formula, symmetry, system, method, remark, result
clean Rh(111), -, "band of the rock of NH2 bonded to N and Rh (mixed with the twist of NH2 bonded to N and Rh; bend of NH bonded to N and two Rh; one mode per cell) at the reacting site after the step N2H4 → NHNH2* + H* (N2H4 dissociates at a bond to H), 1.0 nm² surface cell", r2SCAN+rVV10, not checked against measurements; the product may have lower forms, "integrated IR absorption intensity per cell, polarised along the surface normal 0.0 km/mol"
W, Im-3m, "Zr randomly substituted for W, 3.0 defects per 100 lattice sites", PBEsol, -, ρ_calc 19.2 g/cm^3; volume dilatation referred to a perfect lattice of as many sites (uncertain by no less than 0.5 percentage points) 0.7 %
gaseous Ru(CO)2(tBu-dad), -, "name: dicarbonyl(1,4-di-tert-butyl-1,4-diazabutadiene)ruthenium", r2SCAN-D4//ωB97X-D3(BJ), not checked against measurements, vertical detachment energy (VDE) of the anion 1.91 eV
"Hf(NEtMe)4 adsorbed on hydroxylated monoclinic HfO2(-111), with 2.3 terminal OH, 2.3 bridging OH and 2.3 H2O per nm²", -, "intact molecule, surface coverage 0.76 nm^-2", r2SCAN+rVV10, "at best metastable, as a reacted form is lower in r2SCAN+rVV10; a bond of the surface opens", deformation energy of the substrate 0.86 eV; E(adsorbate in adsorbed geometry) − E(relaxed free adsorbate) 1.50 eV; adsorbate-surface interaction energy E_int at the adsorbed geometry -3.74 eV; non-local van der Waals contribution to the adsorption energy -1.20 eV
wurtzite AlN, P63mc, "Be on Al's site, charge 0, spin 1/2, about C3v symmetry, nucleus: Al with 4 N at 1.88 to 1.91 Å, 3.75 Å from the atom with the most spin, mean of 6 alike", r2SCAN on HSE06 geometries, -, aluminum-27 nuclear quadrupole coupling eQV_zz/h 2.58 MHz; atomic spin population (Voronoi partitioning) 0.000 electrons
OH-covered SiO2 (101) surface (α-cristobalite model) with 4.9 (Si-O)3Si-OH groups per nm², -, "etch step (*CH2)(*O)2SiF + HF(g) + NH3(g) → (*O)2SiF2 + *CH3 + NH3(g) (HF breaking the Si-C back bond, with NH3 as the proton's relay; CH2 in place of one of the site's O neighbours), 1.63 nm² supercell", transition-state theory on ωB97M-V//r2SCAN+rVV10, r2SCAN+rVV10 missed its lab check on barriers, "log10 of the surface reaction rate constant in s⁻¹ at 25 °C, from the adsorbed state -25.9; log10 of the surface reaction rate constant in s⁻¹ at 250 °C, from the adsorbed state -9.5; log10 of the surface reaction rate constant in s⁻¹ at 600 °C, from the adsorbed state -0.8"
"Pca2₁ Hf0.5Zr0.5O2 with 3.12% Zn on cation sites, compensated by vacancies on 1.56% of O sites", -, "(001) film, 0% biaxial strain, one Zr16Hf15ZnO63 SQS, lowest-barrier unconstrained switching path found, 32 f.u.", r2SCAN+rVV10, -, transition-state cell volume normalized per cation site 33.53 Å³; calculated E_gap (at the transition state) 4.28 eV
gaseous ReBr4, -, name: rhenium tetrabromide, binary-encounter-Bethe (BEB) theory on G0W0 levels//ωB97X-D3(BJ), not checked against measurements, Maxwell-averaged electron ionisation rate coefficient ⟨σv⟩ at Te = 2 eV 8.6e-16 m³/s; Maxwell-averaged electron ionisation rate coefficient ⟨σv⟩ at Te = 3 eV 6.6e-15 m³/s; Maxwell-averaged electron ionisation rate coefficient ⟨σv⟩ at Te = 5 eV 4e-14 m³/s; Maxwell-averaged electron ionisation rate coefficient ⟨σv⟩ at Te = 10 eV 1.9e-13 m³/s
baddeleyite (ZrO2), -, "Hf_Zr-Nb_Zr complex, charge state -1, total spin 1, approximate point group C1", PBEsol on HSE06 geometries, -, net unpaired spin on all hafnium atoms combined 0.01 electrons; net unpaired spin on all niobium atoms combined 1.25 electrons; net unpaired spin on all oxygen atoms combined 0.47 electrons; net unpaired spin on all zirconium atoms combined 0.28 electrons
2×1-reconstructed Si(100) surface with each dimer atom capped by a single hydrogen atom, -, "reaction Si-H* + Mg(EtCp)2 → Si-Mg(EtCp)* + EtCpH (ligand exchange on a hydrogen-ended surface), cell area 1.18 nm²", HSE06-D3(BJ)//r2SCAN+rVV10, not checked against measurements, "transition-state energy above the adsorbed reactants 1.26 eV; TS energy relative to isolated reactants 0.41 eV; back-reaction barrier from the surface-bound products 0.73 eV; overall barrier for reaction and desorption, taken as the largest uphill energy difference from any earlier to any later state 1.26 eV"
H12Si108 model of a-Si:H with 10% H, -, "reaction Si-H + HBr → Si-Br + H2 of one molecule with one Si-H bond, reacting bond 1.49 Å long, chosen for a low transition-state energy, attacked atom Si bonded to H (1.49 Å) and three Si (2.32, 2.32, 2.35 Å), leaving atom H bonded to 1 Si", r2SCAN+rVV10, "barely checked against measurements; a learned potential made the glass; other bonds change too; probably about 0.2 eV too low, to judge by coupled cluster on molecules; the highest of 3 saddles; a higher saddle may lie on the way", energy barrier relative to the most stable pre-reaction complex at the bond 0.17 eV
β-Si3N4(0001) with 6.0 NH2 and 6.0 NH per nm², -, "reaction N-H* + Si2Cl6 → N-Si(SiCl3)Cl2* + HCl (first ligand exchange; SiCl3 = trichlorosilyl), 1.50 nm² cell", RPBE//r2SCAN+rVV10, r2SCAN+rVV10 missed its lab check on barriers, "energy barrier from a local minimum to a saddle point, largest along the path 1.28 eV"
ScF3(100) surface at its five-coordinated site, -, "ligand transfer F* + AlCl2(CH3) → Cl* + AlFCl(CH3), which hands Cl to a top Sc atom (originally bonded to 5 F), 1.62 nm² supercell", HSE06-D3(BJ)//r2SCAN+rVV10, not checked against measurements, "ΔE_ads before reaction (negative if bound) -2.83 eV; energy change of reaction, separated reactants to products after desorption -0.12 eV"
clean Ta(110), -, "C atom (in C3H9Si; bonded to 3 H and Si) of reacted SiHMe3 (split into C3H9Si (on Ta) and H (on Ta)), 0.81 nm⁻² coverage", r2SCAN on r2SCAN+rVV10 geometries, other products may be lower, "ground-state QTAIM charge of C -0.74 e; QTAIM charge of C in the presence of the core hole, including the hole's charge -1.41 e; adsorbate Bader electron gain in the core-hole state (overstates charge transfer) 0.53"
perovskite (CaTiO3)_8 containing 6 substitutional Pb at Ca positions, -, "one quasi-random cell, stress-free, space group Pmm2", r2SCAN+rVV10, not checked against measurements; functionals give different forms of the perovskite cell, avg. bond distance for Pb 2.585 Å; minimum first-shell bond length R_min of Pb 2.411 Å; ECoN(Pb) 7.2; largest lead shift from the ideal position 0.59 Å; avg. bond distance for Ca 2.502 Å; minimum first-shell bond length R_min of Ca 2.394 Å
amorphous InGaZnO_x (In/Ga/Zn molar ratio 3/1/1), -, "O atom (bonded to 2 In and 1 Ga at 1.83 to 2.14 Å), melt-quench model no. 6, without defects", r2SCAN with semicore states, such values missed their lab check; a learned potential made the glass, nuclear quadrupole coupling constant C_Q of ¹⁷O 4.10 MHz